Q: What does HSE06 hybrid DFT give for the (110) surface of pyrochlore La2Hf2O7 (Fd-3m) (ending in half a plane of LaHf over 2 O, from the bulk band edges)?
A: The ionization energy is 4.99 eV.